DFT results

[one-shot HSE06 on r2SCAN+rVV10 orbitals and geometries] Pca2_1 Hf0.5Zr0.5O2 (011) slab in vacuum (8 cation layers), polar axis c, Hf and Zr in alternate planes, with 2 × (F⁻ added on the positive face and O replaced by F on the negative face) per 37 Å² cell, faces named by its polarization as cut (remark: not checked against measurements): bulk energy of the parent phase with respect to monoclinic P21/c bulk = 66.1 meV per cation
[r2SCAN+rVV10] a free-standing (011) film of 8 cation layers cut from polar orthorhombic (Pca21) ZrO2, polar axis c, with 2 × (O replaced by 2 F) on each face per 38 Å² cell (remark: not checked against measurements): bulk energy of the parent phase with respect to monoclinic P21/c bulk = 34.8 meV per cation